First-principles data

| compound | space group | system | functional | remark | result |
|---|---|---|---|---|---|
| 4H-SiC | P63mc | Bi on C's site, 4H polytype, hexagonal (h) C site, charge +1, no free-carrier scattering, 1e20 defects/cm³ | HSE06 (partly with r2SCAN force constants) + T-matrix and Boltzmann transport | the same calculation in r2SCAN missed its lab check on dopants that give free carriers; the defect's scattering is probably a little low; from a small supercell, whose images affect the defect strongly | in-plane (⊥ c) lattice thermal conductivity at 300 K 130 W/m-K; lattice contribution to the thermal conductivity in the c direction at 300 K 117 W/m-K |
| diamond (carbon) | - | Cd at a substitutional site, defects of charge -2, ignoring scattering from mobile carriers | PBEsol (partly with r2SCAN force constants) + T-matrix and Boltzmann transport | the same calculation in r2SCAN missed its lab check on dopants that give free carriers; from a small supercell, whose images affect the defect strongly | lattice thermal conductivity at 300 K for a defect concentration of 1 × 10¹⁷ cm⁻³ 2280 W/m-K; lattice component of the thermal conductivity at 300 K with 1 × 10¹⁸ defects per cm³ 2110 W/m-K; lattice thermal conductivity at 300 K for a defect concentration of 1 × 10¹⁹ cm⁻³ 1440 W/m-K; lattice thermal conductivity κL (300 K, 1e20 defects/cm³) 463 W/m-K |
| ZnInGaO₄ (IGZO) | R3m | O-site N, 1 × 10²⁰ cm⁻³ defects of charge -1 on oxygen sites surrounded by 3 Ga and 1 Zn, ordered structural model, phonon scattering by carriers ignored, mean over crystal directions | HSE06 (partly with r2SCAN force constants) + T-matrix and Boltzmann transport | the same calculation in r2SCAN missed its lab check on dopants that give free carriers; the defect's scattering is probably a little low; the real, disordered material conducts heat much less well | κL (300 K, defect IFC perturbation only) 24.4 W/m-K |
| wurtzite AlN | P63mc | Ca on Al's site, charge -1, no free-carrier scattering, 1e20 defects/cm³, averaged over directions | r2SCAN + T-matrix and Boltzmann transport | this method missed its lab check on dopants that give free carriers | κL (300 K, defect mass perturbation only) 297 W/m-K |